Simulation summary

Within r2SCAN+rVV10 shifted to the HSE06 gap, YAsOSe₂ (P4/nmm) is found to have an index of refraction at 589 nm of 1.99.

Bi₂SrO₄ (I4₁) was studied in r2SCAN, where its single-axis rms displacement u_rms (Sr, 0 K) equals 0.045 Å, its single-axis rms displacement u_rms (Bi, 0 K) equals 0.034 Å and its single-axis rms displacement u_rms (O, 0 K) equals 0.067 Å.

a rhombohedral PdCoO₂(011̄2) contact on cubic InSb(100) was studied in r2SCAN+rVV10 with HSE06 band edges (remark: this method failed a lab check: a barrier's change between two metals on one substrate), where its n-type Schottky barrier equals 0.10 eV and its p-type Schottky barrier equals -0.04 eV.

CuCo₅ (Amm2) was studied in r2SCAN + spin-orbit coupling, where its magnetocrystalline anisotropy K equals 0.028 MJ/m³ and its E_MAE equals 0.0023 meV per magnetic atom.

Within r2SCAN, recoil-free γ-ray resonance absorption by iridium-193 in IrTa₈Ti₂ (C2/m) is found to have a QS(Ir) of 0.57 mm/s, an electric field gradient Vzz at Ir of 3.67 ×10²¹ V/m² and an Ir quadrupolar asymmetry parameter ηQ of 0.25.

Within r2SCAN, ordered Hf₂FeAs₀.₅P₀.₅ (Pm) is found to have a paramagnetic Curie temperature θp of 215 K.

The C interstitial (Cᵢ) in O₆₆.₆₇Te₃₃.₃₃ glass (mean of the individual site values) was studied in HSE06 (remark: this method missed its lab check; a learned potential made the glass; only 2 of 6 sites gave a value), where its vertical transition level (0 → +1) relative to the valence band maximum equals 0.29 eV and its EC − Et, vertical transition 0 → +1 equals 3.61 eV.

Within r2SCAN, Cu2In2Se3S (C2) is found to have a √⟨u_a²⟩ of Se at 298 K of 0.106 Å, an rms displacement u_rms of Se along [010] at T = 298 K of 0.104 Å, a 298 K rms displacement ⟨u_c²⟩^(1/2) of selenium atoms of 0.103 Å, a √⟨u_a²⟩ of S at 298 K of 0.104 Å, an rms displacement u_rms of S along [010] at T = 298 K of 0.103 Å and a 298 K rms displacement ⟨u_c²⟩^(1/2) of sulfur atoms of 0.105 Å.

Within r2SCAN+rVV10 with HSE06 band edges, cubic BaF₂(111) grown on rhombohedral GeSb₂Te₄(0001) (remark: this method missed its lab check) is found to have a conduction-band edge of BaF₂ above that of GeSb₂Te₄ of 4.25 eV.

GaMnMo₂N (P4/mmm) was studied in r2SCAN + spin-orbit coupling, where its orbital moment per Mn atom (M ∥ c) equals 0.031 Bohr magnetons and its m_orb(Mo) for M ∥ a equals -0.003 Bohr magnetons.

Within r2SCAN+U, IrCoAgF₆ (P3̄1c) is found to have an electric field gradient Vzz at Ir of -4.92 ×10²¹ V/m², an Ir quadrupolar asymmetry parameter ηQ of 0.00, an absolute value of the nuclear quadrupole coupling constant of iridium of 97.1 MHz and a highest-frequency Ir NQR line of 48.5 MHz.

tetragonal Ca₄As₂O(001) grown on cubic PbSe(100) was studied in r2SCAN+rVV10 with HSE06 band edges (remark: this method missed its lab check), where its conduction-band edge of Ca₄As₂O above that of PbSe equals 1.39 eV.